DFT results

BaAuSn2Ge [I4mm] | LDA | density of states within about 0.4 eV of the Fermi level: 0.268 states/eV per atom | highest zone-centre vibration of the computed cell: 205.2 cm⁻¹
Al6NP5 [Pmm2] | PET-OMat-S (machine-learned potential) | elastic Debye temperature: 563.0 K